Simulation summary

Formula; Symmetry; Case; Theory; Remark; Result
tetragonal USbS; P4/nmm, #129; -; HSE06; -; atomic volume 24.8 Å^3/atom
hexagonal MgSc2N; P63/mmc, #194; -; MS1; doubtful: it includes the strain energy of another functional's geometry; ΔE_f -0.97 eV per atom
rhombohedral AuYO2; R-3m, #166; -; SevenNet-l3i5 (machine-learned potential); -; atomic volume 17.1 Å^3/atom
tetragonal Sr4Bi2Se; I4/mmm, #139; -; PBEsol; -; lowest zone-center optical phonon frequency (negative if imaginary) -27.94 cm^-1
monoclinic IrSi (iridium monosilicide); P21/c, #14; +1.2% isotropic strain within the (001) plane; BEEF-vdW; -; "density of electronic states g(E) within roughly 0.2 eV on either side of the Fermi level 0.098 states/eV per atom; E(ε) − E(0) 4.307 meV atom⁻¹; mean in-plane stress (negative in compression) 4.091 GPa"
Cs2KSbF6; Fm-3m; -; LAK; -; calculated direct band gap 4.703 eV
UBC; Cmcm; +2.4% biaxial strain in the (001) plane, other dimensions held; HSE06; -; "density of electronic states g(E) within roughly 0.2 eV on either side of the Fermi level 0.591 states/eV per atom; E(ε) − E(0) 25.66 meV atom⁻¹; mean in-plane stress (negative in compression) 14.20 GPa"
tetragonal MnReIr8; P4/m, #83; parallel spins; PBEsol; -; total magnetic moment per atom 0.23 μ_B/atom